Crystal	Symmetry	System	Theory	Remark	Result
gas-phase dissociation SeH(NHtBu) → Se(NHtBu) + H	-	-	PBE0-D3(BJ)//ωB97X-D3(BJ)	not checked against measurements	bond dissociation energy at 0 K 2.63 eV
HfZrO4	No. 7	Ga_Hf–N_O pair, polar orthorhombic polymorph, (001) planes occupied alternately by hafnium and zirconium, net charge -1, electron spin 1/2, at the oxygen position averaging 2.11 Å from 2 Hf and 1 Zr, symmetry close to C1	DD-PBE0 on HSE06 geometries	this charge is never the stable one	spin population summed over all Ga atoms -0.01 electrons; spin population summed over all Hf atoms 0.00 electrons; spin population summed over all N atoms 0.87 electrons; spin population summed over all O atoms 0.15 electrons; spin population summed over all Zr atoms -0.01 electrons
amorphous In-Ga-Zn oxide (In:Ga:Zn = 2:3:1)	-	O atom (bonded to 2 In and 2 Ga; 2.89 Å from the defect) at interstitial H (charge +1; as a hydroxyl; nearest metals Ga at 2.4 Å, Ga at 2.5 Å, Ga at 2.9 Å, Ga at 2.9 Å and In at 3.4 Å)	HSE06 on r2SCAN geometries	such values missed their lab check; a learned potential made the glass; the sign means little, as η is near 1	¹⁷O quadrupolar coupling constant C_Q 3.12 MHz
amorphous Ga-Zn oxide (Ga:Zn = 1:1)	-	O atom (bonded to 1 Ga and 2 Zn; 2.05 Å from the defect) at interstitial H (charge -1; as a hydroxyl; nearest metals Zn at 2.4 Å, Zn at 2.5 Å, Ga at 2.6 Å, Ga at 2.8 Å and Zn at 3.0 Å)	r²SCAN	not checked against measurements; a learned potential made the glass; metals trap two of the electrons; includes a lasting rearrangement of the glass; without the cell's charged background, about 0.2 eV higher per unit of positive charge; with the core hole its sign may differ	ΔEB(O 1s, initial state) with respect to the pristine-film O average -0.61 eV; initial-state contribution to the O 1s binding energy shift, referenced to the same atom with no defect present -0.27 eV
an extra Ga atom in amorphous La2O3	-	charge +3, Fermi level at mid-gap, mean over cells' lowest sites	DD-PBE0 on r2SCAN geometries	not checked against measurements; a learned potential made the glass; the glass settled further in some cells; this method may prefer other sites	solution energy (atomic Ga reference) -4.97 eV
TiAlN2	No. 141	P_i diffusion, resting configuration: P substituting for N, displaced N atom pushed off its site, maximum-diffusivity direction within the (001) plane, P_PH3 = P_H2 = 1 bar, dilute solution assumed, no compound formed	PBEsol + harmonic transition-state theory on rescaled r2SCAN geometries and vibrations	not checked against measurements; the small cell strains the interstitial, raising its energy; the small cell strains the saddle, raising its energy; one saddle of the network is mostly a move of host atoms, with an assumed prefactor	base-10 logarithm of the permeability in atoms per meter per second at 100 °C -100.5; base-10 logarithm of the permeability in atoms per meter per second at 400 °C -45.6; base-10 logarithm of the permeability in atoms per meter per second at 800 °C -20.1
amorphous In-Ga oxide (In:Ga = 3:1)	-	O atom (neighbours Ga at 1.85 Å (which has 4 O), In at 2.12 Å (5 O), In at 2.14 Å (7 O)), defect-free, quenched sample 5	r2SCAN ΔSCF	not checked against measurements; a learned potential made the glass	O 1s binding energy relative to the average for oxygen in the defect-free film 0.02 eV
the reaction Rh(cyclo[CCHCHCHCH])(C2H4)2* → Rh(C2H4)2* + cyclo[CCHCHCHCH]* on Al/Rh-terminated RhAl(110)	-	-	harmonic transition-state theory on optB88-vdW//rev-vdW-DF2	the same calculation in rev-vdW-DF2 missed its lab check on barriers; an adsorbate's ring lies on the surface, and has nearly left its metal	log10(k1/s⁻¹), forward step, T = 200 °C 8.7; log10(k1/s⁻¹), forward step, T = 300 °C 9.5; log10(k1/s⁻¹), forward step, T = 400 °C 10.0